Relaxed structures from a DFT study of a Si vacancy near the interface of SiO2 on relaxed Si0.75Ge0.25(001)

They can include metastable forms and reference structures, such as a clean host or a free molecule. Learned potentials proposed many of the starting structures, and made any amorphous part.

A periodic cell (Ge24H4O72Si111, charge -2), relaxed in HSE06:
211
Lattice="10.9898 0 0 0 10.9898 0 0.0872 0.6446 30.3031" pbc="T T T"
H 2.666 8.379 0.088
O 10.565 5.301 0.171
O 10.856 0.408 0.337
O 3.463 10.955 0.446
O 5.258 9.139 0.464
Ge 6.534 1.245 0.606
Ge 1.666 7.362 0.629
Si 4.655 4.751 0.764
Si 6.536 6.296 0.795
Si 0.911 1.563 0.851
Si 9.815 10.236 0.85
Si 9.458 4.416 0.967
Si 5.731 8.264 1.781
Si 2.677 0.436 1.852
Si 2.833 5.733 1.944
Si 5.516 2.943 2.013
Si 0.052 8.555 2.006
Si 8.151 0.254 2.103
Si 10.794 3.004 2.22
Si 8.17 5.717 2.337
Si 4.05 1.652 3.343
Si 1.4 4.374 3.318
Si 4.166 7.147 3.277
Si 6.894 9.707 3.325
Si 1.48 9.886 3.316
Si 9.63 7.233 3.416
Si 9.487 1.597 3.529
Si 6.889 4.184 3.516
Ge 5.441 0.149 4.636
Ge 5.463 5.684 4.713
Ge 0.016 5.751 4.708
Si 2.816 8.502 4.686
Ge 10.99 0.194 4.763
Si 2.682 2.995 4.764
Si 8.295 8.566 4.834
Si 8.237 2.944 4.94
Si 4.076 4.336 6.119
Ge 6.898 7.095 6.106
Ge 1.411 7.158 6.114
Si 4.098 9.833 6.125
Ge 6.826 1.488 6.165
Ge 1.266 1.656 6.25
Si 9.666 4.368 6.155
Si 9.594 9.948 6.289
Si 2.739 0.211 7.502
Si 5.471 2.957 7.452
Si 2.764 5.712 7.481
Si 8.272 5.696 7.47
Si 5.504 8.476 7.465
Si 10.993 8.506 7.528
Si 8.28 0.41 7.734
Si 10.786 2.998 7.709
Si 7.134 4.058 8.732
Si 4.146 1.57 8.828
Si 1.416 4.307 8.805
Si 4.196 7.038 8.8
Si 9.642 7.062 8.83
Si 6.92 9.802 8.803
Si 1.361 9.873 8.894
Si 8.951 2.334 9.438
Ge 5.649 5.532 10.091
Ge 10.836 0.385 10.171
Si 2.796 2.939 10.166
Ge 11.014 5.631 10.196
Si 2.82 8.43 10.177
Si 8.292 8.449 10.163
Ge 5.557 11.166 10.204
Ge 7.22 1.591 11.346
Si 9.673 4.007 11.344
Si 4.223 4.231 11.518
Ge 6.975 6.985 11.532
Si 9.694 9.755 11.531
Ge 1.489 1.53 11.6
Ge 1.484 6.993 11.563
Si 4.212 9.737 11.557
Si 5.697 2.909 12.793
Si 8.377 5.482 12.766
Si 0.091 2.937 12.934
Si 2.857 5.552 12.926
Si 11.013 8.345 12.856
Si 5.559 8.354 12.922
Si 2.915 11.12 12.924
Si 8.359 11.105 12.9
Si 1.419 9.729 14.106
Si 4.37 1.544 14.193
Si 9.708 1.542 14.245
Si 6.945 4.329 14.241
Si 9.7 6.864 14.175
Si 7.029 9.681 14.225
Si 4.13 6.998 14.255
Si 1.495 4.217 14.359
Si 8.338 2.954 15.548
Si 2.691 8.363 15.519
Si 2.907 2.769 15.636
Si 8.4 8.285 15.553
Ge 0.123 11.108 15.58
Ge 5.747 11.114 15.601
Ge 0.12 5.671 15.742
Ge 5.545 5.747 15.692
Ge 3.802 10.101 16.636
Si 2.075 0.78 16.766
Si 10.166 9.289 16.765
Si 7.172 1.536 16.949
Si 0.916 7.648 16.915
Si 4.256 4.182 16.975
Ge 9.795 4.075 17.096
Si 6.952 7.188 17.066
H 10.784 3.012 17.598
O 8.39 0.945 17.918
O 3.344 5.017 18.116
O 7.577 6.071 18.07
O 6.369 8.326 18.13
H 3.98 9.708 18.095
Si 5.513 2.594 18.181
O 9.752 9.711 18.324
O 1.912 0.655 18.447
O 4.414 1.447 18.611
O 1.121 7.537 18.583
Si 8.768 5.333 18.861
Si 8.881 10.875 19.019
Si 2.981 1.468 19.345
Si 2.435 4.495 19.343
O 0.931 5.045 19.254
O 2.327 2.922 19.36
O 9.789 6.48 19.42
O 6.04 3.158 19.616
Si 0.398 6.527 19.611
Si 6.502 9 19.589
O 7.533 10.233 19.648
O 5.053 9.541 20.118
O 9.763 0.618 20.187
O 8.087 4.664 20.191
Si 6.623 4.189 20.68
O 7.011 7.94 20.725
O 3.022 4.908 20.785
O 5.577 5.41 20.848
O 3.24 1.039 20.877
O 3.814 7.375 20.875
O 0.768 6.818 21.16
Si 4.238 8.857 21.342
Si 4.136 5.879 21.381
Si 10.347 11.334 21.669
O 2.932 9.665 21.817
O 0.946 0.537 21.881
O 10.08 9.783 21.988
O 6.752 3.421 22.09
Si 2.519 11.219 22.06
Si 6.771 8.029 22.323
O 5.308 8.696 22.57
Si 0.437 6.602 22.716
O 9.575 1.257 22.754
O 4.032 5.828 22.991
O 6.883 6.559 22.955
O 10.123 7.469 23.058
O 7.869 8.944 23.051
O 10.923 5.131 23.174
Si 9.469 8.912 23.177
O 3.034 0.621 23.543
Si 6.383 3.086 23.615
O 1.746 6.967 23.606
O 5.053 2.204 23.756
Si 9.124 1.857 24.181
O 7.558 2.174 24.203
Si 3.099 6.316 24.221
O 6.228 4.476 24.439
Si 7.042 5.877 24.408
O 9.943 3.192 24.486
Si 10.043 4.787 24.495
Si 3.964 1.394 24.622
O 8.596 5.501 24.571
O 9.825 9.4 24.643
O 2.789 5.041 25.143
O 3.888 7.403 25.121
O 9.368 0.85 25.404
O 3.058 2.468 25.407
O 6.465 6.932 25.504
O 10.807 5.245 25.832
Si 10.028 10.444 25.817
O 4.64 11.429 25.753
O 0.63 10.615 26.014
Si 3.154 3.873 26.184
Si 5.101 7.523 26.197
O 5.183 9.064 26.688
O 4.583 4.079 26.902
Si 4.46 10.473 27.069
O 9.354 9.883 27.171
O 2.871 10.271 27.291
O 2.124 3.877 27.398
Si 10.545 5.164 27.419
Si 1.391 10.862 27.418
O 4.827 6.612 27.5
O 1.301 1.439 27.727
O 9.05 5.672 27.774
O 10.685 3.629 27.962
Si 5.113 5.105 28.037
O 0.644 6.162 28.096
O 6.682 4.754 28.156
Si 1.142 2.945 28.253
O 5.008 11.086 28.479
Si 10.02 9.569 28.612
O 0.588 10.048 28.554
Si 7.916 5.47 28.909
O 10.065 8.014 28.974
Si 0.276 7.011 29.439
O 4.413 4.971 29.483
O 7.336 6.846 29.57
H 7.305 2.443 29.664
O 1.521 2.992 29.807
O 9.207 10.348 29.754
O 8.516 4.522 30.087
Si 5.019 11.237 30.135

A periodic cell (Ge24H4O72Si111, charge -3, net moment 1 μB), relaxed in HSE06:
211
Lattice="10.9898 0 0 0 10.9898 0 0.0872 0.6446 30.3031" pbc="T T T"
H 2.693 8.328 0.041
O 10.569 5.264 0.134
O 10.898 0.36 0.323
O 5.281 9.104 0.437
O 3.496 10.933 0.409
Ge 6.592 1.204 0.574
Ge 1.7 7.312 0.598
Si 0.943 1.521 0.849
Si 4.684 4.716 0.752
Si 6.561 6.263 0.779
Si 9.855 10.19 0.839
Si 9.477 4.362 0.936
Si 2.72 0.395 1.831
Si 5.753 8.233 1.763
Si 2.862 5.697 1.934
Si 5.573 2.904 1.972
Si 0.09 8.498 1.978
Si 8.189 0.207 2.088
Si 10.818 2.965 2.203
Si 8.192 5.654 2.307
Si 4.122 1.61 3.297
Si 1.428 4.333 3.301
Si 4.197 7.111 3.27
Si 6.923 9.665 3.307
Si 1.525 9.833 3.278
Si 9.667 7.15 3.369
Si 9.515 1.557 3.515
Si 6.905 4.15 3.511
Ge 5.487 0.12 4.635
Ge 0.05 0.142 4.715
Si 2.776 2.968 4.694
Ge 0.036 5.695 4.709
Ge 5.484 5.652 4.727
Si 2.846 8.463 4.681
Si 8.317 8.456 4.767
Si 8.261 2.905 4.924
Ge 1.412 1.594 6.124
Si 4.106 4.29 6.136
Ge 6.938 7.037 6.131
Ge 1.445 7.102 6.107
Si 4.146 9.791 6.117
Ge 6.849 1.482 6.175
Si 9.668 4.321 6.163
Si 9.653 9.797 6.166
Si 2.804 0.184 7.49
Si 8.327 0.201 7.548
Si 10.973 2.92 7.529
Si 5.512 2.955 7.509
Si 8.262 5.612 7.538
Si 2.772 5.67 7.504
Si 0.022 8.429 7.522
Si 5.536 8.451 7.48
Si 1.384 4.291 8.842
Si 4.175 7.051 8.82
Si 1.408 9.821 8.848
Si 6.91 9.815 8.841
Si 4.169 1.556 8.853
Si 9.425 1.793 8.939
Si 7.104 4.043 8.899
Si 9.633 7.02 8.854
Ge 5.602 5.569 10.126
Ge 10.937 0.278 10.171
Si 2.802 2.952 10.175
Si 2.815 8.439 10.205
Si 8.274 8.44 10.171
Ge 5.647 0.29 10.287
Ge 10.897 5.534 10.272
Ge 7.322 1.945 11.319
Si 9.414 3.995 11.448
Ge 1.404 6.997 11.537
Si 4.202 9.812 11.534
Si 9.61 9.81 11.545
Ge 1.426 1.621 11.615
Si 4.175 4.279 11.565
Ge 6.93 7.026 11.576
Si 10.97 8.403 12.847
Si 5.638 2.966 12.858
Si 2.791 5.608 12.944
Si 8.341 5.58 12.872
Si 5.514 8.428 12.936
Si 2.87 11.181 12.909
Si 8.281 11.237 12.872
Si 10.985 3.028 12.954
Si 1.383 9.784 14.095
Si 4.292 1.623 14.222
Si 9.644 6.978 14.226
Si 6.999 9.769 14.216
Si 9.668 1.586 14.264
Si 6.874 4.404 14.296
Si 4.086 7.054 14.264
Si 1.442 4.262 14.382
Si 2.644 8.421 15.521
Si 8.286 3.006 15.564
Si 8.344 8.387 15.594
Ge 0.087 11.154 15.587
Ge 5.69 11.177 15.594
Si 2.845 2.829 15.686
Ge 0.071 5.738 15.749
Ge 5.481 5.817 15.743
Ge 3.759 10.156 16.646
Si 2.027 0.83 16.789
Si 10.128 9.349 16.793
Si 0.874 7.701 16.927
Si 7.117 1.583 16.955
Si 4.207 4.236 17.019
Ge 9.744 4.142 17.099
Si 6.904 7.254 17.089
H 10.745 3.097 17.618
O 8.322 0.984 17.945
O 7.533 6.151 18.113
H 3.942 9.754 18.105
Si 5.472 2.638 18.2
O 3.291 5.032 18.19
O 6.324 8.395 18.161
O 9.737 9.779 18.362
O 1.857 0.689 18.474
O 1.096 7.58 18.598
O 4.355 1.512 18.651
Si 8.735 5.398 18.871
Si 8.842 10.929 19.041
O 0.88 5.091 19.322
Si 2.92 1.501 19.373
Si 2.373 4.517 19.406
O 2.244 2.944 19.452
O 9.753 6.543 19.451
O 6.048 3.154 19.64
Si 0.362 6.588 19.63
Si 6.474 9.048 19.619
O 7.512 10.273 19.7
O 9.726 0.682 20.211
O 8.069 4.712 20.208
O 5.029 9.582 20.169
Si 6.621 4.198 20.692
O 6.979 7.968 20.742
O 2.971 4.931 20.848
O 3.187 1.033 20.898
O 5.548 5.396 20.867
O 3.811 7.384 20.895
O 0.739 6.911 21.178
Si 4.118 5.886 21.403
Si 4.219 8.866 21.373
Si 10.306 11.321 21.673
O 0.902 0.508 21.929
O 2.903 9.657 21.856
O 10.019 9.756 21.916
O 6.778 3.43 22.106
Si 2.483 11.21 22.081
Si 6.746 8.032 22.338
O 5.284 8.695 22.607
Si 0.437 6.649 22.729
O 9.529 1.182 22.805
O 6.87 6.553 22.949
O 4.042 5.845 23.018
O 10.138 7.509 23.142
O 7.846 8.931 23.084
O 10.923 5.166 23.15
Si 9.448 8.94 23.166
O 3.016 0.623 23.557
Si 6.384 3.084 23.62
O 1.753 6.986 23.621
O 5.045 2.209 23.74
Si 9.108 1.857 24.204
O 7.539 2.161 24.239
Si 3.097 6.325 24.237
O 9.929 3.207 24.403
O 6.232 4.473 24.447
Si 7.042 5.874 24.4
Si 10.042 4.797 24.461
Si 3.964 1.396 24.615
O 8.599 5.513 24.562
O 9.813 9.54 24.585
O 2.773 5.043 25.148
O 3.883 7.4 25.153
O 3.066 2.471 25.407
O 9.397 0.931 25.485
O 6.471 6.929 25.499
O 4.657 11.433 25.739
O 10.816 5.21 25.806
Si 10.045 10.496 25.819
O 0.654 10.625 26.003
Si 3.16 3.876 26.181
Si 5.116 7.52 26.203
O 5.216 9.065 26.673
O 4.597 4.093 26.877
Si 4.487 10.471 27.053
O 9.384 9.87 27.151
O 2.9 10.254 27.27
O 2.15 3.865 27.41
Si 10.56 5.129 27.395
Si 1.422 10.848 27.408
O 4.858 6.616 27.513
O 1.342 1.421 27.729
O 9.065 5.637 27.746
O 10.707 3.595 27.94
Si 5.132 5.098 28.028
O 6.697 4.728 28.134
O 0.661 6.126 28.065
Si 1.166 2.925 28.254
O 0.619 10.021 28.532
O 5.042 11.077 28.458
Si 10.052 9.542 28.59
Si 7.937 5.433 28.888
O 10.096 7.984 28.934
Si 0.298 6.973 29.413
O 4.429 4.946 29.468
H 7.371 2.361 29.618
O 7.366 6.809 29.552
O 9.241 10.313 29.737
O 1.535 2.972 29.808
O 8.541 4.468 30.048
Si 5.056 11.21 30.118

A periodic cell (Ge24H4O72Si111, charge -4), relaxed in HSE06:
211
Lattice="10.9898 0 0 0 10.9898 0 0.0872 0.6446 30.3031" pbc="T T T"
H 2.715 8.344 0.037
O 10.608 5.265 0.102
O 10.928 0.375 0.335
O 5.312 9.12 0.433
O 3.526 10.955 0.407
Ge 6.621 1.219 0.589
Ge 1.727 7.328 0.607
Si 4.718 4.74 0.774
Si 6.591 6.288 0.797
Si 0.975 1.535 0.864
Si 9.517 4.385 0.933
Si 9.886 10.209 0.867
Si 2.755 0.408 1.841
Si 5.774 8.257 1.775
Si 2.894 5.72 1.949
Si 5.611 2.926 1.99
Si 0.123 8.514 1.996
Si 8.222 0.235 2.112
Si 10.856 2.995 2.208
Si 8.239 5.679 2.306
Si 4.154 1.631 3.308
Si 1.461 4.359 3.325
Si 4.226 7.137 3.28
Si 6.952 9.685 3.321
Si 1.562 9.849 3.287
Si 9.704 7.165 3.392
Si 9.553 1.596 3.527
Si 6.956 4.176 3.518
Ge 5.517 0.14 4.651
Ge 0.086 0.175 4.711
Si 2.814 2.988 4.715
Ge 0.074 5.719 4.748
Ge 5.532 5.676 4.727
Si 2.863 8.468 4.704
Si 8.346 8.473 4.783
Si 8.318 2.954 4.95
Ge 1.433 1.633 6.142
Si 4.131 4.338 6.144
Si 4.17 9.806 6.122
Ge 6.896 1.519 6.174
Si 9.714 4.354 6.231
Ge 6.991 7.045 6.159
Ge 1.473 7.116 6.166
Si 9.711 9.802 6.158
Si 2.815 0.191 7.487
Si 8.344 0.178 7.521
Si 5.522 2.966 7.501
Si 5.546 8.448 7.479
Si 0.143 3.051 7.593
Si 2.765 5.634 7.558
Si 8.416 5.763 7.613
Si 10.993 8.421 7.565
Si 4.156 1.588 8.845
Si 9.687 1.629 8.832
Si 6.983 4.304 8.826
Si 4.136 7.095 8.82
Si 1.464 9.779 8.842
Si 6.941 9.795 8.832
Si 1.32 4.497 9.064
Si 9.856 6.974 9.075
Si 2.794 3.003 10.131
Si 8.327 8.433 10.129
Si 8.402 3.03 10.223
Ge 5.528 5.678 10.167
Si 2.712 8.336 10.249
Ge 0.061 11.183 10.201
Ge 5.541 11.172 10.203
Ge 1.023 6.64 11.118
Ge 9.95 4.582 11.334
Si 4.132 9.748 11.525
Si 9.631 9.778 11.542
Ge 1.48 1.637 11.603
Ge 6.991 1.638 11.569
Si 4.132 4.306 11.564
Ge 6.943 7.086 11.572
Si 11.011 8.303 12.724
Si 2.676 5.661 12.824
Si 5.559 3.026 12.916
Si 11.018 3.031 12.923
Si 8.333 5.623 12.855
Si 5.484 8.422 12.934
Si 2.86 11.158 12.908
Si 8.339 11.175 12.926
Si 1.346 9.728 14.033
Si 4.26 1.602 14.245
Si 4.025 7.017 14.207
Si 9.647 7.015 14.196
Si 6.971 9.747 14.23
Si 9.689 1.621 14.251
Si 1.467 4.274 14.34
Si 6.893 4.434 14.293
Si 2.629 8.41 15.488
Ge 0.088 11.131 15.545
Si 8.291 3.018 15.556
Si 8.342 8.382 15.598
Ge 5.685 11.176 15.608
Si 2.82 2.834 15.691
Ge 0.071 5.742 15.705
Ge 5.445 5.829 15.719
Ge 3.74 10.137 16.629
Si 2.015 0.82 16.771
Si 10.128 9.35 16.783
Si 7.119 1.594 16.949
Si 0.868 7.695 16.906
Si 4.193 4.246 17.011
Ge 9.753 4.16 17.078
Si 6.884 7.253 17.073
H 10.739 3.11 17.617
O 8.316 1.004 17.959
O 7.522 6.157 18.106
H 3.917 9.739 18.093
Si 5.465 2.651 18.182
O 3.284 5.029 18.205
O 6.31 8.395 18.158
O 9.747 9.796 18.357
O 1.851 0.689 18.465
O 4.352 1.52 18.637
O 1.094 7.569 18.586
Si 8.731 5.403 18.849
Si 8.845 10.936 19.035
O 0.871 5.085 19.344
Si 2.918 1.499 19.358
Si 2.366 4.513 19.416
O 9.745 6.546 19.448
O 2.238 2.94 19.474
O 6.032 3.158 19.636
Si 0.355 6.589 19.621
Si 6.473 9.05 19.609
O 7.519 10.269 19.697
O 9.724 0.682 20.219
O 8.066 4.714 20.19
O 5.033 9.589 20.173
Si 6.62 4.202 20.677
O 6.979 7.969 20.735
O 3.201 1.023 20.882
O 2.967 4.935 20.86
O 5.548 5.401 20.868
O 3.81 7.39 20.896
O 0.728 6.926 21.172
Si 4.119 5.89 21.401
Si 4.224 8.871 21.373
Si 10.318 11.331 21.675
O 0.915 0.524 21.924
O 2.911 9.661 21.867
O 10.041 9.768 21.942
O 6.788 3.437 22.095
Si 2.495 11.219 22.074
Si 6.753 8.036 22.329
O 5.291 8.695 22.606
Si 0.44 6.657 22.723
O 9.547 1.198 22.809
O 6.885 6.559 22.944
O 4.053 5.856 23.019
O 10.922 5.176 23.145
O 7.852 8.94 23.072
O 10.149 7.521 23.159
Si 9.453 8.949 23.179
O 3.026 0.642 23.551
Si 6.396 3.093 23.608
O 1.76 6.987 23.614
O 5.06 2.214 23.728
Si 9.122 1.87 24.206
O 7.553 2.176 24.232
Si 3.106 6.333 24.236
O 9.943 3.219 24.412
O 6.237 4.48 24.438
Si 7.046 5.883 24.397
Si 10.049 4.811 24.463
Si 3.979 1.408 24.61
O 8.602 5.518 24.566
O 9.787 9.539 24.611
O 2.791 5.053 25.152
O 3.885 7.414 25.152
O 3.093 2.487 25.409
O 9.406 0.944 25.487
O 6.471 6.939 25.491
O 4.674 11.443 25.731
O 10.827 5.231 25.802
Si 10.046 10.506 25.833
O 0.657 10.627 26
Si 3.184 3.89 26.189
Si 5.12 7.532 26.202
O 5.221 9.079 26.668
O 4.619 4.111 26.886
Si 4.501 10.488 27.053
O 9.39 9.9 27.176
O 2.91 10.284 27.261
O 2.172 3.878 27.414
Si 10.58 5.162 27.396
Si 1.429 10.869 27.403
O 4.867 6.631 27.513
O 1.337 1.445 27.705
O 9.085 5.667 27.746
O 10.728 3.628 27.943
Si 5.156 5.117 28.041
O 0.687 6.166 28.041
O 6.724 4.757 28.129
Si 1.18 2.943 28.258
O 0.636 10.047 28.535
O 5.061 11.091 28.454
Si 10.069 9.566 28.612
Si 7.96 5.46 28.896
O 10.12 8.006 28.937
Si 0.334 6.998 29.407
O 4.464 4.966 29.481
H 7.397 2.379 29.631
O 7.385 6.833 29.557
O 1.56 2.974 29.805
O 9.266 10.334 29.762
O 8.568 4.491 30.048
Si 5.086 11.229 30.122

A periodic cell (Ge24H4O72Si111, charge -4), relaxed in HSE06:
211
Lattice="10.9898 0 0 0 10.9898 0 0.0872 0.6446 30.3031" pbc="T T T"
H 2.688 8.313 0.041
O 10.564 5.252 0.128
O 10.907 0.349 0.33
O 5.285 9.096 0.432
O 3.498 10.926 0.407
Ge 6.594 1.195 0.574
Ge 1.698 7.301 0.611
Si 4.685 4.711 0.766
Si 6.561 6.26 0.793
Si 0.948 1.512 0.861
Si 9.478 4.351 0.943
Si 9.859 10.184 0.853
Si 2.729 0.385 1.838
Si 5.751 8.233 1.771
Si 5.578 2.896 1.976
Si 2.863 5.69 1.95
Si 0.091 8.489 1.993
Si 8.19 0.203 2.095
Si 10.821 2.957 2.212
Si 8.194 5.643 2.314
Si 4.133 1.602 3.304
Si 1.428 4.322 3.319
Si 4.2 7.112 3.277
Si 6.924 9.663 3.317
Si 1.532 9.826 3.286
Si 9.666 7.134 3.381
Si 9.515 1.549 3.522
Si 6.905 4.141 3.519
Ge 0.057 0.14 4.718
Ge 5.499 0.122 4.659
Si 2.784 2.957 4.703
Ge 0.031 5.679 4.732
Ge 5.49 5.652 4.733
Si 2.856 8.466 4.697
Si 8.317 8.443 4.773
Si 8.258 2.895 4.935
Ge 1.43 1.58 6.134
Si 4.112 4.288 6.141
Ge 6.931 7.044 6.149
Ge 1.448 7.094 6.111
Si 4.155 9.795 6.139
Ge 6.861 1.486 6.216
Si 9.657 4.299 6.192
Si 9.661 9.783 6.159
Si 2.831 0.196 7.521
Si 5.471 2.934 7.536
Si 10.998 2.907 7.537
Si 2.778 5.674 7.509
Si 0.039 8.429 7.524
Si 5.55 8.473 7.513
Si 8.263 5.625 7.553
Si 8.318 11.126 7.555
Si 1.406 4.279 8.848
Si 4.151 7.087 8.827
Si 4.202 1.519 8.928
Si 9.576 1.606 8.912
Si 6.941 4.193 8.907
Si 9.629 7.043 8.855
Si 1.45 9.793 8.856
Si 6.881 9.845 8.916
Si 2.818 2.951 10.189
Ge 5.497 5.638 10.171
Ge 10.951 5.592 10.233
Si 8.276 8.449 10.181
Si 2.848 8.467 10.227
Ge 11.003 11.158 10.205
Ge 5.86 0.484 10.476
Ge 7.928 2.564 10.521
Si 4.266 9.875 11.503
Ge 1.443 1.599 11.611
Si 9.531 4.167 11.553
Si 4.166 4.258 11.62
Ge 1.431 7.024 11.56
Ge 6.902 7.057 11.58
Si 9.586 9.797 11.595
Si 8.143 0.3 12.708
Si 5.733 2.879 12.705
Si 8.268 5.616 12.921
Si 10.97 8.401 12.856
Si 5.503 8.461 12.948
Si 2.9 11.184 12.914
Si 10.984 2.961 12.979
Si 2.779 5.604 12.955
Si 1.386 9.795 14.093
Si 9.575 1.516 14.197
Si 4.325 1.683 14.171
Si 9.634 6.989 14.239
Si 7.042 9.788 14.18
Si 6.791 4.345 14.253
Si 4.081 7.06 14.266
Si 1.424 4.256 14.382
Si 8.257 2.99 15.515
Si 2.642 8.427 15.522
Ge 5.692 11.188 15.546
Si 8.324 8.39 15.605
Ge 0.063 11.169 15.565
Si 2.84 2.822 15.671
Ge 0.052 5.731 15.749
Ge 5.478 5.819 15.739
Ge 3.767 10.172 16.626
Si 2.014 0.828 16.774
Si 10.125 9.353 16.779
Si 7.104 1.579 16.931
Si 0.869 7.7 16.917
Si 4.19 4.242 17.002
Ge 9.706 4.129 17.066
Si 6.886 7.252 17.092
H 10.707 3.095 17.61
O 8.303 0.993 17.949
O 7.497 6.152 18.143
H 3.952 9.774 18.089
Si 5.461 2.641 18.171
O 3.282 5.018 18.202
O 6.323 8.406 18.172
O 9.735 9.787 18.356
O 1.85 0.686 18.47
O 4.351 1.516 18.648
O 1.087 7.564 18.595
Si 8.715 5.386 18.854
Si 8.838 10.934 19.029
O 0.868 5.071 19.332
Si 2.917 1.492 19.364
Si 2.365 4.503 19.412
O 9.741 6.525 19.444
O 2.237 2.931 19.49
O 6.029 3.163 19.62
Si 0.348 6.571 19.617
Si 6.477 9.056 19.623
O 7.52 10.276 19.718
O 9.725 0.683 20.208
O 8.067 4.699 20.207
O 5.034 9.591 20.188
Si 6.613 4.191 20.675
O 6.979 7.974 20.752
O 3.193 1.009 20.89
O 2.961 4.934 20.856
O 5.546 5.393 20.88
O 3.813 7.384 20.897
O 0.722 6.898 21.172
Si 4.114 5.883 21.401
Si 4.22 8.865 21.378
Si 10.306 11.318 21.664
O 0.901 0.502 21.927
O 2.9 9.645 21.871
O 10.017 9.755 21.924
O 6.767 3.413 22.09
Si 2.481 11.202 22.074
Si 6.745 8.034 22.342
O 5.281 8.689 22.62
Si 0.423 6.636 22.719
O 9.534 1.183 22.802
O 4.037 5.847 23.02
O 6.876 6.554 22.953
O 10.125 7.498 23.137
O 7.842 8.934 23.097
O 10.909 5.156 23.154
Si 9.445 8.934 23.168
O 3.007 0.622 23.556
Si 6.378 3.075 23.602
O 1.737 6.973 23.619
O 5.04 2.2 23.735
Si 9.102 1.849 24.199
O 7.534 2.155 24.227
Si 3.085 6.318 24.234
O 9.922 3.198 24.419
O 6.225 4.463 24.433
Si 7.033 5.866 24.398
Si 10.033 4.789 24.467
Si 3.959 1.39 24.611
O 8.589 5.502 24.574
O 9.821 9.518 24.593
O 2.768 5.034 25.147
O 3.864 7.393 25.159
O 3.068 2.466 25.412
O 9.381 0.915 25.478
O 6.454 6.914 25.499
O 4.653 11.425 25.735
O 10.809 5.205 25.811
Si 10.04 10.487 25.821
O 0.648 10.63 26.004
Si 3.159 3.872 26.184
Si 5.102 7.511 26.203
O 5.209 9.058 26.667
O 4.595 4.095 26.881
Si 4.484 10.464 27.05
O 9.383 9.867 27.158
O 2.895 10.249 27.264
O 2.15 3.859 27.413
Si 10.557 5.125 27.401
Si 1.419 10.846 27.409
O 4.848 6.615 27.519
O 1.342 1.418 27.732
O 9.062 5.63 27.753
O 10.708 3.591 27.945
Si 5.128 5.098 28.038
O 6.694 4.73 28.138
O 0.66 6.123 28.066
Si 1.166 2.921 28.262
O 0.621 10.016 28.532
O 5.039 11.068 28.453
Si 10.053 9.537 28.597
Si 7.935 5.428 28.899
O 10.098 7.978 28.934
Si 0.3 6.966 29.419
O 4.427 4.945 29.476
H 7.372 2.344 29.611
O 7.366 6.804 29.561
O 9.247 10.309 29.745
O 1.536 2.965 29.814
O 8.539 4.458 30.052
Si 5.059 11.203 30.118
